Formula	Space group	Case	Functional	Bader charge of O (mean over 2 atoms 3.1 Å from the defect's centre, the higher in value of 2 sorts there) [e]	Bader charge of Hf (one atom 3.2 Å from the defect's centre) [e]	Bader charge of O (mean over 2 atoms 3.2 Å from the defect's centre) [e]	Bader charge of O (one atom 3.3 Å from the defect's centre) [e]	Bader charge of Hf (one atom 3.7 Å from the defect's centre) [e]	Bader charge of O (one atom 4.1 Å from the defect's centre) [e]
monoclinic HfO2	P21/c	Ca on Hf's site next to a vacancy of O, charge 0, on the O site with 3 Hf at 2.04 to 2.14 Å	r2SCAN	-1.31	2.60	-1.35	-1.36	2.65	-1.36